r²SCAN+rVV10 predicts that La2Zn2AsSbO2 (space group P4mm) has an average volume per atom of 19.9 A^3/atom.
r2SCAN predicts that Rh7Pt (space group Fm-3m) has an average volume per atom of 13.9 A^3/atom.
PBEsol predicts that CuAgAl2Se2Te2 (space group P1) has an average volume per atom of 25.3 A^3/atom.
PBEsol predicts that Ag2Ga2GeO6 (space group C2/m) (external pressure of 6 GPa) has a cell length a of 5.017 Å, a unit-cell parameter b of 8.694 Å, a length of lattice vector c of 6.083 Å, a crystal density of 6.600 g/cm^3, a mean nearest-neighbour distance of 1.938 Å and a shortest Ga–X distance (X in the first shell) of 1.955 Å.
r2SCAN gives ZrTiTa10 (space group C2/m) an average volume per atom of 18.3 A^3/atom.
PET-OMat-S (machine-learned potential) predicts that Ca2NiPd (space group Fm-3m) (on the lattice of Ca2PtPd) (remark: without LO-TO splitting) has a highest Γ-point phonon frequency of 206 cm-1.
PBEsol predicts that MgHgGe2P4 (space group I-4) has a hole conductivity effective mass (directional harmonic mean) of 0.224 m0, a polycrystalline shear modulus in the Voigt-Reuss-Hill approximation of 34.05 GPa, a VRH-averaged elastic modulus E of 88.22 GPa, an elastic tensor component C11 of 105.8 GPa, an elastic tensor component C12 of 56.80 GPa and an elastic tensor component C13 of 57.28 GPa.
HSE06 gives WIr (space group Cmmm) (on the lattice of VIr) a mean density of states in a window of roughly ±0.2 eV centred on EF of 0.516 states/eV per atom and an average vF of 5.294 10⁵ m/s.
PBEsol gives LiHfNO (space group Pmmn) a calculated energy gap of 1.83 eV.
PET-OMAD-S+D3(BJ) (machine-learned potential) predicts that 1T-HfS2 (space group P-3m1) (+3% shear deformation between [1-100] and [11-20]) has a Tr(κL)/3 at 300 K of 11.84 W m-1 K-1, a κ_lat ⊥ c at 300 K of 15.94 W m-1 K-1, a phonon thermal conductivity along the c-axis at 300 K of 3.623 W m-1 K-1 and an isotropic average of the lattice thermal conductivity tensor at 300 K in the absence of isotopic disorder of 11.94 W m-1 K-1.
HSE06 gives ScTaP2 (space group R-3m) an average volume per atom of 16.9 A^3/atom.
PBEsol predicts that WV2TaC4 (space group Pmm2) has a minimum optical phonon frequency ω_min at the Γ point (imaginary modes negative) of 106.9 cm-1.
evGW@r²SCAN predicts that Ba2H3Br (space group P-3m1) (+1.5% shear deformation between [11-20] and [1-100]) has a calculated energy gap of 4.59 eV.
r2SCAN gives RaS2 (space group C2/c) ((001)-plane biaxial strain: +0.8%) an average volume per atom of 32.4 A^3/atom.
r2SCAN gives CsAg2RhF6 (space group R-3) (remark: without LO-TO splitting) a highest Γ-point phonon frequency of 516 cm-1.
PBEsol+SOC gives La2NiO2 (space group I4/mmm) (remark: doubtful: the cell's symmetry or starting geometry may have kept it from a lower structure) a mean density of states in a window of roughly ±0.2 eV centred on EF of 0.565 states/eV per atom and a maximum site-projected spin moment of 0.000 μ_B.